Calculated properties

the reaction Ru(MeCp)2* → Ru(cyclo[C(CH2)CHCHCHCH])(MeCp)* + H* on Ru(0001) precovered with 7.5 O per nm², 1.59 nm² cell | harmonic transition-state theory on rev-vdW-DF2 (remark: this method missed its lab check on clean surfaces' barriers; the barrier may be too high, as the path starts above the reactants' lowest state; any barrier to entering the layer is left out; may be too fast, as any rise to the separated fragments isn't counted) | log10 of the reactive uptake coefficient at 300 °C, excluding site blocking by the layer: -0.1
the reaction Ir(Me-amd)(CO)2* → Ir(Me-amd)(CO)* + CO* on Ir(111) precovered with 11.2 Al per nm², 1.61 nm² cell, Me-amd: N,N'-dimethylacetamidinate | harmonic transition-state theory on r2SCAN+rVV10//rev-vdW-DF2 (remark: the same calculation in rev-vdW-DF2 missed its lab check on clean surfaces' barriers; the barrier may be far too high, as the path may not begin at the reactant's lowest pose; the surface itself rearranges; the search may have missed a lower arrangement of the layer; may be too fast, as any rise to the separated fragments isn't counted) | log10 of the probability of reaction per surface impingement from the gas at 300 °C: 0.0
reaction Si3H8* → SiH3SiH2* + SiH3* on Si-terminated PtSi(011) (axes b < a < c) precovered with 15.8 Si per nm², 1.58 nm² cell | harmonic transition-state theory on RPBE//rev-vdW-DF2 (remark: the search may have missed a lower arrangement of the layer) | log10 of the probability of reaction per surface impingement from the gas at 300 °C: -17.2
the reaction CH3OH* → CH2OH* + H* on Rh(211) precovered with 2.8 CH2CHCH2 per nm², 1.07 nm² cell | harmonic transition-state theory on RPBE//rev-vdW-DF2 (remark: any barrier to entering the layer is left out) | log10 of the reactive uptake coefficient at 300 °C, excluding site blocking by the layer: -13.5
surface reaction WCl6* → WCl5* + Cl* on silicon-terminated tetragonal WSi2(112) precovered with 4.8 CH3/nm², 1.24 nm² cell | harmonic transition-state theory on RPBE//rev-vdW-DF2 (remark: the barrier may be too high, as the path starts above the reactants' lowest state; the layer rearranges into a higher form than its reference, and a lower one may exist; any barrier to entering the layer is left out) | log10 of the reactive uptake coefficient at 300 °C, excluding site blocking by the layer: -11.2
dissociation of adsorbed SiH(CH3)3 into adsorbed Si(CH3)3 and H on (CH3)3CN-precovered Mo(110) (2.9 (CH3)3CN per nm²), 1.75 nm² cell | harmonic transition-state theory on optB88-vdW//rev-vdW-DF2 (remark: the same calculation in rev-vdW-DF2 missed its lab check on clean surfaces' barriers; any barrier to entering the layer is left out; the saddle is mainly another motion than the bond's breaking; may be too fast, as any rise to the separated fragments isn't counted) | log10 of the reactive uptake coefficient at 300 °C, excluding site blocking by the layer: -6.3
SiH2I2(ads) → SiH2I(ads) + I(ads) over Cl-precovered (7.2 per nm²) Ru/Si-terminated RuSi(110) of the CsCl type, 0.97 nm² cell | harmonic transition-state theory on r2SCAN+rVV10//rev-vdW-DF2 (remark: the same calculation in rev-vdW-DF2 missed its lab check on clean surfaces' barriers; the surface itself rearranges; any barrier to entering the layer is left out; only an estimate, as no saddle converged) | log10 of the reactive uptake coefficient at 300 °C, excluding site blocking by the layer: -2.1
H elimination from adsorbed SiH2I2 to adsorbed SiHI2 on Si-terminated IrSi(011) (lattice axes b < a < c) carrying 19.1 Ir/nm², 1.57 nm² cell | harmonic transition-state theory on r2SCAN+rVV10//rev-vdW-DF2 (remark: the same calculation in rev-vdW-DF2 missed its lab check on clean surfaces' barriers; the saddle has no imaginary mode on a rigid slab; the surface itself rearranges) | log10 of the probability of reaction per surface impingement from the gas at 300 °C: 0.0
H loss from adsorbed SiH3Cl to give SiH2Cl* and H* on the Ni/Si termination of NiSi(111) after preadsorption of 6.9 Cl atoms nm⁻², 1.16 nm² cell | harmonic transition-state theory on RPBE//rev-vdW-DF2 (remark: any barrier to entering the layer is left out) | log10 of the reactive uptake coefficient at 300 °C, excluding site blocking by the layer: -15.8
the reaction MoOCl4* → MoOCl3* + Cl* on Si-terminated Mo3Si(110) precovered with 14.8 O per nm², 1.35 nm² cell | harmonic transition-state theory on optB88-vdW//rev-vdW-DF2 (remark: the same calculation in rev-vdW-DF2 missed its lab check on clean surfaces' barriers; the layer has a lower arrangement that the search missed; the surface itself rearranges; the layer rearranges into a higher form than its reference, and a lower one may exist; any barrier to entering the layer is left out; may be too fast, as any rise to the separated fragments isn't counted) | log10 of the reactive uptake coefficient at 300 °C, excluding site blocking by the layer: -3.3
H loss from adsorbed SiH2Cl2 to give SiHCl2* and H* on the Co/Si termination of CoSi(100) after preadsorption of 8.5 Cl atoms nm⁻², 1.17 nm² cell | harmonic transition-state theory on RPBE//rev-vdW-DF2 (remark: the surface itself rearranges; getting through the layer probably has a higher barrier) | log10 of the reactive uptake coefficient at 300 °C, excluding site blocking by the layer: -22.9
reaction AlH3(N(CH3)3)* → AlH2(N(CH3)3)* + H* on Al/Sc-terminated Al3Sc(111) precovered with 5.2 I per nm², 1.16 nm² cell | harmonic transition-state theory on r2SCAN+rVV10//rev-vdW-DF2 (remark: the same calculation in rev-vdW-DF2 missed its lab check on clean surfaces' barriers; may be too fast, as any rise to the separated fragments isn't counted) | log10 of the reactive uptake coefficient at 300 °C, excluding site blocking by the layer: 0.0
the reaction SiHCl3* → SiHCl2* + Cl* on Si-terminated C54-TiSi2(111) precovered with 10.3 Cl per nm², 1.36 nm² cell | harmonic transition-state theory on r2SCAN+rVV10//rev-vdW-DF2 (remark: the same calculation in rev-vdW-DF2 missed its lab check on clean surfaces' barriers; the layer has a lower arrangement that the search missed; the surface itself rearranges; counts from the reactant's rearranged layer; the top may be too high, as its layer is in a higher form than the reactant's; may include a further rebuilding of the surface) | log10 of the reactive uptake coefficient at 300 °C, excluding site blocking by the layer: -23.8
the reaction SiH3N(CH3)2* → N(CH3)2* + SiH3* on Si-terminated NbSi2(10-12) precovered with 7.8 CH3 per nm², 1.53 nm² cell | harmonic transition-state theory on r2SCAN+rVV10//rev-vdW-DF2 (remark: the same calculation in rev-vdW-DF2 missed its lab check on clean surfaces' barriers; the saddle has no imaginary mode on a rigid slab; the surface itself rearranges; the layer rearranges into a higher form than its reference, and a lower one may exist; may include a further rebuilding of the surface; may be too fast, as any rise to the separated fragments isn't counted) | log10 of the reactive uptake coefficient at 300 °C, excluding site blocking by the layer: -17.2
amidinate ligand loss Al(Me-amd)I2* → AlI2* + Me-amd* on mixed Al/Co-terminated CoAl(110), Me-amd: N,N'-dimethylacetamidinate | harmonic transition-state theory on rev-vdW-DF2 (remark: this method missed its lab check on barriers; close to its periodic image, so may depend on the cell's size; only an estimate, as no saddle converged; further bonds break past the saddle) | log10 of the probability of reaction per surface impingement from the gas at 300 °C: -0.2
reaction Ni(Me-amd)2* → Ni(CH3NC(CH3)NCH2)(Me-amd)* + H* on Al/Ni-terminated NiAl(110) precovered with 7.3 CH3 per nm², 1.64 nm² cell, Me-amd: N,N'-dimethylacetamidinate | harmonic transition-state theory on r2SCAN+rVV10//rev-vdW-DF2 (remark: the same calculation in rev-vdW-DF2 missed its lab check on clean surfaces' barriers; the barrier may be far too high, as the path may not begin at the reactant's lowest pose; the surface itself rearranges; the layer rearranges into a higher form than its reference, and a lower one may exist; may be too fast, as any rise to the separated fragments isn't counted) | log10 of the reactive uptake coefficient at 300 °C, excluding site blocking by the layer: -13.2
reaction MoH2Cp2* → MoH2(Cp)* + (Cp)* on Si-terminated tetragonal MoSi2(112) precovered with 4.8 CH3 per nm², 1.65 nm² cell | harmonic transition-state theory on RPBE//rev-vdW-DF2 (remark: the surface itself rearranges; the layer rearranges into a higher form than its reference, and a lower one may exist; DFT didn't follow the whole path; may be too fast, as any rise to the separated fragments isn't counted) | log10 of the reactive uptake coefficient at 300 °C, excluding site blocking by the layer: -45.7
the reaction Si2Cl6* → 2 SiCl3* on Ni-terminated δ-Ni2Si(100) (axes b < a < c) precovered with 3.8 CO per nm², 1.05 nm² cell | harmonic transition-state theory on RPBE//rev-vdW-DF2 (remark: the layer rearranges into a higher form than its reference, and a lower one may exist; DFT didn't follow the whole path; may be too fast, as any rise to the separated fragments isn't counted) | log10 of the reactive uptake coefficient at 300 °C, excluding site blocking by the layer: -31.7
reaction Cu(iPr-amd)* → Cu(CH3CH(CH3)NC(CH3)NC(CH3)CH3)* + H* on Cu(111), iPr-amd: N,N'-diisopropylacetamidinate | harmonic transition-state theory on RPBE//rev-vdW-DF2 | log10 of the probability of reaction per surface impingement from the gas at 300 °C: -0.9
the reaction Al(CH3CH(CH2)CH3)2(EtCp)* → Al(CH3CH(CH2)CH3)(EtCp)* + CH3CH(CH2)CH3* on Al-terminated Ni2Al3(10-11) | harmonic transition-state theory on rev-vdW-DF2 (remark: this method missed its lab check on barriers; the barrier may be too low, as DFT didn't follow the whole path) | log10 of the probability of reaction per surface impingement from the gas at 300 °C: 0.0
reaction Co(tmeda)Cl2* → Co(CH3N(CH3)CH2CHN(CH3)CH3)Cl2* + H* on Si-terminated CoSi2(111) precovered with 5.4 CH3 per nm², 1.49 nm² cell, tmeda: tetramethylethylenediamine | harmonic transition-state theory on optB88-vdW//rev-vdW-DF2 (remark: the same calculation in rev-vdW-DF2 missed its lab check on clean surfaces' barriers; the surface itself rearranges; any barrier to entering the layer is left out; only an estimate, as no saddle converged; may be too fast, as any rise to the separated fragments isn't counted) | log10 of the reactive uptake coefficient at 300 °C, excluding site blocking by the layer: 0.0
the reaction Al(N(CH3)2)3* → Al(N(CH3)2)2* + N(CH3)2* on Al-terminated θ-CuAl2(001) precovered with 2.2 Me-amd per nm², 1.83 nm² cell, Me-amd: N,N'-dimethylacetamidinate | harmonic transition-state theory on r2SCAN+rVV10//rev-vdW-DF2 (remark: the same calculation in rev-vdW-DF2 missed its lab check on clean surfaces' barriers; the layer has a lower arrangement that the search missed; the layer rearranges into a higher form than its reference, and a lower one may exist; any barrier to entering the layer is left out; may be too fast, as any rise to the separated fragments isn't counted) | log10 of the reactive uptake coefficient at 300 °C, excluding site blocking by the layer: -0.6